First-principles data

- HFeSe2 (space group Pnnm), +4.5% biaxial strain in the (100) plane: DFT (LDA) net spin moment 0.21 Bohr magnetons per atom
- MnPt2Fe (space group Pmmm), -1% [010] uniaxial strain: DFT-PBEsol net spin moment 0.00 Bohr magnetons per atom
- PdPtFe2 (space group P4/mmm), (100) plane strained biaxially by -1%: DFT-PBEsol net spin moment 1.62 Bohr magnetons per atom
- karelianite (V2O3): RPBE net spin moment 0.45 Bohr magnetons per atom
- K2ReF4Cl2 (space group P4/mmm), at 6 GPa: vdW-DF-cx net spin moment 0.28 Bohr magnetons per atom
- V3Se4 (space group C2/m): PW91 net spin moment 0.28 Bohr magnetons per atom
- MnTe (space group P63/mmc), +2.25% [11-20]/[0001] shear strain: DFT-PBEsol net spin moment 0.00 Bohr magnetons per atom
- AuCuO2 (space group R-3m): DFT-PBE (remark: doubtful) net spin moment 0.27 Bohr magnetons per atom